With DFT-r2SCAN, we obtain for interstitial H near the interface of SiO2 on Si0.75Ge0.25(001) strained to Si (2.0 Å into the amorphous SiO2 from interface 2, bonded to 1 O at charge +1, bonded to 1 H at charge -1) (remark: one site in one model; shallow levels aren't counted; the defect moves or rebonds away from this site; its depth differs with its charge) an equilibrium trap charge state with the Fermi level at Ev of Si0.75Ge0.25 of 1 e and a most stable defect charge when the Fermi energy is at the bottom of the Si0.75Ge0.25 conduction band of -1 e.
Calculations on the splitting of surface-bound Si2H6 into 2 surface-bound SiH3 fragments on ruthenium(0001) with a pre-existing oxygen coverage of 5.9 atoms per nm² (surface cell area 1.02 nm²) with optB88-vdW//rev-vdW-DF2 (remark: the same calculation in rev-vdW-DF2 missed its lab check on clean surfaces' barriers; an adsorbate has partly split; it may split as it lands) yield an intrinsic activation energy of the surface step, from the adsorbed reactant of 0.55 eV.
Calculations on a Zn atom (in C2H5O3Zn; bonded to O, and to 2 O of the surface) of the adsorbed product of the step O-ZnEt* + O3 → O-Zn(OOOEt)* (earlier: ZnEt2 binds at O-H and loses Et as C2H6) on hydroxylated wurtzite ZnO(0001) (5.6 bridging OH/nm²) (at a coverage of 0.92/nm²) with r²SCAN ΔSCF on r²SCAN+rVV10 geometries (remark: its lab check passed, but had no case like this; the slab has an unscreened polarization field; the slab's own field lowers the top's lines by roughly 0.2 eV against the substrate's; the product may have lower forms) yield a binding energy offset of the zinc 2p3/2 photoemission peak from the substrate's own peak of 0.89 eV and an initial-state Zn 2p3/2 chemical shift referenced to the substrate signal of 0.76 eV.
With r²SCAN+rVV10, we obtain for a slab model of the orthorhombic Pca21 ZrO2 (111) surface (free-standing, 5 cation layers) (polar axis ∥ c, double-sided H2O adsorption at 6 per 46 Å² per face) (remark: not checked against measurements) a mean metal–ligand bond distance ⟨d⟩ in metal layer 1 numbered from the positive polar face of 2.135 Å, a mean metal–ligand bond distance ⟨d⟩ in metal layer 2 numbered from the positive polar face of 2.138 Å, a mean metal–ligand bond distance ⟨d⟩ in metal layer 3 numbered from the positive polar face of 2.138 Å, a mean metal–ligand bond distance ⟨d⟩ in metal layer 4 numbered from the positive polar face of 2.137 Å and a mean metal–ligand bond distance ⟨d⟩ in metal layer 5 numbered from the positive polar face of 2.143 Å.
Calculations on an O atom (bonded to 1 In and 3 Zn at 1.97 to 2.19 Å) (the higher in coupling of 2 such) in amorphous In-Ga-Zn oxide (In:Ga:Zn = 1:1:4) (defect-free, quenched sample 2) with DFT-r2SCAN (remark: such values missed their lab check; a learned potential made the glass) yield a nuclear quadrupole coupling constant C_Q of ¹⁷O of 2.75 MHz and a quadrupolar asymmetry parameter ηQ of 0.52.
Calculations on an O atom (bonded to 1 In and 2 Ga; 2.88 Å from the defect) at an O vacancy holding one H (charge +1; as H on metal; the missing O was bonded to 2 In and 2 Ga; nearest metals Ga at 1.8 Å, Ga at 2.2 Å, In at 2.3 Å, In at 2.7 Å and Ga at 3.5 Å) in amorphous In-Ga-O with In:Ga = 1:2 with DFT-r2SCAN (remark: such values missed their lab check; a learned potential made the glass; includes a lasting rearrangement of the glass) yield a nuclear quadrupole coupling constant C_Q of ¹⁷O of 5.37 MHz and a quadrupolar asymmetry parameter ηQ of 0.31.
With DFT-PBEsol, we obtain for Lu2Ni2In (Cmmm) (structure optimized with r2SCAN, axes chosen so that b > a > c) a ρ₀λ product along a (constant mean free path approximation) of 9.76 ×10⁻¹⁶ Ω m², a product of bulk resistivity and electron mean free path for current along b, with constant mean free path of 27.4 ×10⁻¹⁶ Ω m², a ρ₀λ product along c (constant mean free path approximation) of 11.5 ×10⁻¹⁶ Ω m² and a ρλ product (constant mean free path, from the direction-averaged conductivity) of 13.3 ×10⁻¹⁶ Ω m².
With PBE0-D3(BJ)//ωB97X-D3(BJ), we obtain for the gas-phase dissociation BHEt → BH + C2H5 (remark: not checked against measurements) a bond dissociation energy (BDE) at 0 K of 3.71 eV.
Calculations on the metathesis reaction MoF6 + Zn(C2H5)2 → Mo(C2H5)F5 + Zn(C2H5)F in the gas phase with transition-state theory with Eckart tunneling on ωB97M-V//ωB97X-D3(BJ) (remark: not checked against measurements) yield a log₁₀[k∞(100 °C)/(cm³ molec⁻¹ s⁻¹)] of -20.9, a log₁₀[k∞(200 °C)/(cm³ molec⁻¹ s⁻¹)] of -19.7, a log₁₀[k∞(300 °C)/(cm³ molec⁻¹ s⁻¹)] of -18.9 and a log₁₀[k∞(400 °C)/(cm³ molec⁻¹ s⁻¹)] of -18.4.
Calculations on tricarbonyl(trimethylenemethane)ruthenium adsorbed on a full inhibitor layer of 2,2,6,6-tetramethyl-3,5-heptanedione (enol) (bound by Hthd + OH* → C11H19O2* + H2O; 1.4 per nm²), less one molecule per cell, on a-SiO2 slab with 4.1 surface OH per nm² (10 Pa gas pressure, 1.45 nm² cell) with transition-state theory on r²SCAN+rVV10 (remark: not checked against measurements; one patch of a glass that a learned potential made; the slab has a lower form; with estimated vibrations) yield a lg θeq for molecular adsorption at 250 °C, with no reactions considered of -6.6.
Calculations on vacancy-mediated migration of Ag in W2C (P-31m) (occupying the W lattice site, associated with a missing W atom) with RPBE on r²SCAN geometries (remark: not checked against measurements) yield a solute–vacancy binding energy (positive = attractive) of 0.38 eV.
With rev-vdW-DF2, we obtain for AlH(CH3)Cl on the mixed aluminum/rhodium-terminated RhAl (110) surface (remark: this method missed its lab check on binding energies) a ΔG_ads (harmonic approximation, 200 °C, 10 Pa) of -1.33 eV, a ΔG_ads (harmonic approximation, 300 °C, 10 Pa) of -1.07 eV and a ΔG_ads (harmonic approximation, 400 °C, 10 Pa) of -0.81 eV.
With r²SCAN+rVV10, we obtain for the reaction C3H9OSi* + H2 → C3H10OSi + H* at a full inhibitor layer of (dimethylamino)trimethylsilane (bound by SiMe3(NMe2) + H* → SiC3H9* + C2H7N; 3.4 per nm²) on a-TiO2 slab with 4.1 surface OH per nm² (1.46 nm² supercell) (remark: one patch of a glass that a learned potential made) a bond distance of the new H-Ti bond in the final state of 1.71 Å.
With a mean-field microkinetic model on RPBE//rev-vdW-DF2 (worse than guessing on published processes), we obtain for the Ir(CH2CHCH2)3/N2O thermal ALD process for Ir on Ir(111) (doses: 10 Pa for 2 s then 100 Pa for 10 s, with 5 s purges) (remark: this model missed its lab check; the precursor already loosens a ligand as it lands; the model has no sink for the precursor's carbon, so any that stays limits growth; no growth of Ir; that may be false, as this functional puts deposition too far uphill) a net Ir loading per cycle at T = 100 °C of 0.00 atoms/nm², a net Ir loading per cycle at T = 200 °C of 0.00 atoms/nm² and a net Ir loading per cycle at T = 300 °C of -0.072 atoms/nm².
Calculations on an ordered monolayer of the phosphonic acid C11H25O3P (R-PO(OH)2 → RPO3H* + H*, R = undecyl, H* on a surface anion) on clean monoclinic HfO2(001) with r²SCAN+rVV10 on rev-vdW-DF2 geometries (remark: not checked against measurements; a small difference, which magnifies errors; at one density or more, includes a rearrangement of the surface; at one density or more, protons moved, so the layer isn't quite the equation's product) yield a differential reaction energy per molecule from 2.53 to 3.79 molecules/nm² (negative = favorable) of -3.9 eV.
With DFT-r2SCAN, we obtain for Ga2O3 (C2/m) (β-Ga2O3-type structure, b < c < a, β = 104°, equibiaxial tensile strain in the (100) plane, relaxed along the plane normal) (remark: past the first instability in r2SCAN) an elastic strain energy per atom under a biaxial strain of 8% of 90.7 meV atom⁻¹, an elastic strain energy per atom under a biaxial strain of 8.6% of 103.2 meV atom⁻¹, an elastic strain energy per atom under a biaxial strain of 9% of 111.2 meV atom⁻¹, an elastic strain energy per atom under a biaxial strain of 9.2% of 116.4 meV atom⁻¹, an elastic strain energy per atom under a biaxial strain of 9.5% of 121.3 meV atom⁻¹ and an elastic strain energy per atom under a biaxial strain of 10% of 130.8 meV atom⁻¹.
With DFT-r2SCAN, we obtain for an O atom (bonded to 2 In, 1 Ga and 1 Zn; 3.57 Å from the defect) at interstitial H (charge -1; as a hydroxyl; nearest metals Ga at 2.6 Å, Ga at 2.6 Å, Zn at 3.1 Å, Zn at 3.1 Å and Zn at 3.2 Å) in amorphous InGaZnO4 (cooled at 3 K/ps) (remark: such values missed their lab check; a learned potential made the glass; metals trap two of the electrons, and in HSE06 such forms are almost never as stable as charge +1; includes a lasting rearrangement of the glass) a nuclear quadrupole coupling constant C_Q of ¹⁷O of 2.38 MHz and a quadrupolar asymmetry parameter ηQ of 0.42.
Calculations on C on O's site in MgO (Fm-3m) (charge -2, no free-carrier scattering, 1e20 defects/cm³, 300 K, relaxation-time approximation) with HSE06 (partly with r²SCAN force constants) + T-matrix and Boltzmann transport (remark: the same calculation in r2SCAN missed its lab check on dopants that give free carriers; the defect's scattering is probably a little low) yield a 50% accumulation frequency of the lattice thermal conductivity of 5.6 THz and a phonon mean free path ℓ at which the normalised accumulated κ is 50% of 45 nm.
With transition-state theory with Eckart tunneling on CCSD(T)//ωB97X-D3(BJ), we obtain for the gas-phase conversion of BBr3 to BBr2SiH3 via silylation by Si2H6 with release of SiH3Br (remark: not checked against measurements; its basis overbinds saddles with such heavy atoms, so the barrier is probably too low) a log₁₀[k∞(100 °C)/(cm³ molec⁻¹ s⁻¹)] of -35.4, a log₁₀[k∞(200 °C)/(cm³ molec⁻¹ s⁻¹)] of -31.1, a log₁₀[k∞(300 °C)/(cm³ molec⁻¹ s⁻¹)] of -28.2 and a log₁₀[k∞(400 °C)/(cm³ molec⁻¹ s⁻¹)] of -26.2.
With HSE06//r²SCAN+rVV10, we obtain for β-Si3N4(10-10) after N → 3 Cl substitution at 3.0 sites/nm² on the clean surface (1.32 nm² surface cell) (remark: a rebuilt layer, which a real surface needn't reach; this coverage is unstable against its neighbours, or a lower structure was missed) a modification-induced vacuum level shift, measured against the potential deep inside the slab of -0.03 eV.
Calculations on *TiNF2 → *TiNF + *F on the N/Ti-terminated TiN(100) facet with rev-vdW-DF2 yield a Ti-F separation at the saddle point for the dissociating bond of 3.60 Å, a TS imaginary mode frequency with a frozen slab (absolute value) of 147 cm-1, a Q_ads^TS (Bader, net) of -1.05 e and a ZPE(TS) − ZPE(reactant state) of -0.03 eV.
With r²SCAN+rVV10, we obtain for (In, Nb) co-doped monoclinic HfO2 (P21/c) with 6.25% In and 6.25% Nb on the cation sites (0 GPa, Hf28In2Nb2O64 quasirandom supercell, single configuration) an effective CN of O of 3.4 and a mean interatomic distance from O to its bonded neighbors of 2.123 Å.
Calculations on polar orthorhombic (Pca21) Hf0.5Zr0.5O2 with Gd on 12.5% of the cation sites and compensating vacancies on 3.12% of the O sites ((111) film at +2% biaxial strain, one quasi-random Hf14Zr14Gd4O62 cell) with r²SCAN+rVV10 (remark: not checked against measurements; the polar phase is strongly distorted) yield an a-axis lattice parameter of 5.291 Å, a lattice constant b of 5.134 Å and a lattice parameter c of 5.162 Å.
Calculations on the second transition state in the aqueous cleavage of the Si-N bond of Si(OH)-NH at a corner of the cage Si4(NH)6, whose other corners bear H (a cluster model of silicon nitride) by HF (3 further explicit waters, etchant at 1 mol/L, associative path; at this point: Si-N breaks) with B3LYP-D4/C-PCM yield a d(Si–N) for the bond to the leaving group of 2.494 Å and an absolute value of the imaginary frequency of 152 cm-1.
With r²SCAN+rVV10, we obtain for one Mo atom on free-standing monolayer 1H-MoTe2 with one Mo vacancy (remark: not checked against measurements; leaving the opening costs more) an activation energy for penetration of the sheet from its lowest-energy site of 6.99 eV.
Calculations on a neutral V atom interacting with a neutral Ta atom in vacuum (lowest-energy state found, with respect to the isolated atoms) with scalar-relativistic MP2 (remark: not checked against measurements; lacks spin-orbit coupling, which matters here; far from CCSD(T), as second order isn't enough) yield an interatomic potential at 1.2 Å of 35.31 eV, an interatomic potential at 1.3 Å of 16.54 eV, an interatomic potential at 1.4 Å of 5.062 eV and an interatomic potential at 1.6 Å of -5.665 eV.
Calculations on the gas-phase dissociative ionization e⁻ + SH(NEtMe) → S(NEtMe) + H⁺ + 2 e⁻ with ωB97M-V//ωB97X-D3(BJ) (remark: not checked against measurements) yield a 0 K thermochemical limit for the reaction of 16.37 eV.
With rev-vdW-DF2, we obtain for P in place of one Mo atom 0.7 Å below the Mo(111) surface a signed vertical distance of P above the clean slab's top atoms of -0.78 Å, an off-center displacement of P of 0.05 Å, a shortest d(P–Mo) of 2.56 Å, a q_Bader(P) of -0.95 e and a greatest distance moved by a host atom of 0.07 Å.
Calculations on an N atom (bonded to 2 C, and to Cu of the surface) of intact adsorbed pyridine on bare Cu(100) surface (at a coverage of 0.99/nm²) with RPBE ΔSCF on r²SCAN+rVV10 geometries (remark: not checked against measurements) yield a core-level N 1s binding-energy shift (relative to N bonded to 2 C in gaseous pyridine, after adding the adsorbate-free surface's work function) of -2.10 eV.
With r²SCAN+rVV10 on rescaled r²SCAN geometries, we obtain for the C–vacancy complex in Ta (Im-3m) (vacancy creation plus C insertion beside 6 Ta, CH4 dissociating to supply C and give off H2) (remark: not checked against measurements) an energy of solution ΔE_sol (ZPE not included) of 2.72 eV and a ΔE_sol (with r2SCAN ZPE correction) of 2.17 eV.
With DFT-HSE06, we obtain for a defect pair of Mg substituting for Al and Si substituting for Al in wurtzite AlN (lowest-energy structure taken separately for each charge) (remark: not checked against measurements) a formation energy relative to the unstrained crystal at -1.5% hydrostatic volume strain, charge +1, Fermi energy at the valence band edge of 34 meV, a formation energy relative to the unstrained crystal at +1.5% hydrostatic volume strain, charge +1, Fermi energy at the valence band edge of -35 meV, a formation energy at -2% (001) biaxial strain relative to the unstrained crystal, charge state +1, Fermi level at the valence band maximum of 19 meV, a formation energy at +2% (001) biaxial strain relative to the unstrained crystal, charge state +1, Fermi level at the valence band maximum of -22 meV, a formation enthalpy change of the defect in charge state +1 with uniaxial loading along [100] to -1% strain, preferred orientation, Fermi energy at the valence-band edge of -6 meV and a formation enthalpy change of the defect in charge state +1 with uniaxial loading along [100] to +1% strain, preferred orientation, Fermi energy at the valence-band edge of -11 meV.
With RPBE, we obtain for C at the coincidence interface of Ru(0001) with N-terminated WC-type TaN(0001) (one solute atom per 1.01 nm², matched at 16:13 surface cells, rotated by 13.9°, TaN strained by 2.2% and 2.2%) (remark: the same calculation in r2SCAN missed its lab check; an idealized interface, with no sites tried inside the TaN; the fracture surfaces are metastable) a Rice-Wang strengthening energy per solute atom (positive = strengthening, negative = embrittling), solute remaining on the TaN surface of 0.43 eV.